DFT (r2SCAN) run on orthorhombic Mn3ScN3 (Cmcm) finished: net magnetization = 0.00 Bohr magnetons per atom